Computed values

[vdW-DF3-opt2] Cs2CuNbSe4 in Fddd: formation energy per atom = -1.0 eV atom⁻¹
[rev-vdW-DF2] brownmillerite-type dicalcium ferrite: C33 = 197 GPa, C44 = 59.8 GPa, C66 = 57.0 GPa